Computed values

DFT (PBEsol) predicts that Ag4 Ca1 Sb2 (space group R-3m, No. 166) has a bulk modulus B of 65 GPa.

r2SCAN meta-GGA predicts that Au1 Cu1 Ti4 (space group P4/mmm, No. 123) has a ΔE_f of -0.25 eV atom⁻¹.

DFT (PBEsol) gives ZrTe (space group P4/nmm) a bulk modulus B of 62 GPa.

TASK gives Hf1 Li2 Na2 O4 (space group C2/m, No. 12) (remark: doubtful) an effective mass of electrons of 1.19 m₀.

DFT (PBEsol) gives ordered Sr2Zn0.5Mg0.5 (space group P4/mmm, No. 123) an elastic tensor component C33 of 26.98 GPa, an elastic tensor component C44 of 14.89 GPa, a VRH Poisson's ratio of 0.223, a longitudinal wave velocity of the polycrystalline aggregate of 3.295 km s⁻¹, a polycrystalline transverse sound velocity of 1.967 km s⁻¹ and an elastic Debye temperature θ_D of 192.9 K.

DFT-LDA predicts that Ga1 In3 S3 Te1 (space group Pm, No. 6) (+1.5% biaxial strain in the (001) plane) has a total energy per atom referenced to zero strain of 2.127 meV atom⁻¹ and a half-trace of the in-plane stress tensor (compression negative) of 1.012 GPa.

HSE06 hybrid DFT gives Ag2 In2 Mg1 Sr1 (space group P-3m1, No. 164) (+4.5% shear strain between [1-100] and [0001]) a density of states N(E) averaged over approximately E_F ± 0.2 eV of 0.372 states/eV per atom, a total energy per atom referenced to zero strain of 2.583 meV atom⁻¹ and a stress in shear of 0.722 GPa.

BEEF-vdW predicts that C3 Hf1 Nb1 Ta1 (space group Imm2, No. 44) (-0.5% uniaxial strain along [100]) has a computed E_g of 0.00 eV.

PBEsol+D3 gives Bi4 O4 S1 Te1 (space group Cmmm, No. 65) (remark: doubtful: the gap is so narrow that the bands may be inverted) an effective mass of electrons of 0.15 m₀.

EAM (force field) gives Co1 Ni4 Pd1 (space group P3m1, No. 156) (-1.2% uniaxial strain along [11-20]) a cell volume per atom of 11.7 Å^3/atom.

r2SCAN meta-GGA gives As2 Nb3 P2 Ta1 (space group Cm, No. 8) (-3.6% biaxial strain in the (001) plane) a lowest optical-branch frequency at the BZ center (negative for an imaginary mode) of 142.9 cm⁻¹.

r2SCAN meta-GGA predicts that Ba3In4O9 (space group R-3) has a computed E_g of 2.26 eV.